At the a calculation of effective masses (r²SCAN on HSE06's structure, without spin-orbit coupling) level, ZnSiAs2 [Pna2_1] shows a depth of the highest opposite-spin valence state below the valence band maximum of 0.00 eV and an average effective mass of the heavier carrier (r2SCAN) of 0.42 m0.
At the r²SCAN+rVV10 level, LiYI4 [P2/m] shows an electron effective mass for density of states calculations of 1.68 m0, a m*_e along the lightest axis of 0.37 m0, a largest principal value of the conduction-band effective mass tensor of 26.65 m0, a vertical energy gap from the conduction band edge to the next band up of 1.44 eV, a hole DOS mass of 2.62 m0 and a minimum eigenvalue of the hole effective-mass tensor of 0.63 m0.
At the r²SCAN+rVV10 level, TaNaKr2F6 [Fm-3m] shows a volume per atom of 17.6 Å3/atom.
According to DFT (r2SCAN), CuBiBaS3 [P2_1/m] has a calculated band gap E_g of 1.14 eV.